Computed values

a-HfO₂ slab with 6.7 surface OH per nm², reaction FC6H4NH2* → FC6H4NH2 at a full inhibitor layer of FC6H4NH2 (bound by FC6H4NH2 + OH* → C6H5NF* + H2O; 3.3 per nm²), slab cell with a surface area of 1.19 nm² by transition-state theory on optB88-vdW//r2SCAN+rVV10 (remark: r2SCAN+rVV10 missed its lab check on layers' densities and losses; one patch of a glass that a learned potential made; the saddle may be that of another motion) => log10 of the net rate per site in s⁻¹, ignoring competing reactions (150 °C) 2.8, log10 of the net rate per site in s⁻¹, ignoring competing reactions (250 °C) 5.7, log10 of the net rate per site in s⁻¹, ignoring competing reactions (350 °C) 7.6, log10 of the net rate per site in s⁻¹, ignoring competing reactions (450 °C) 9.0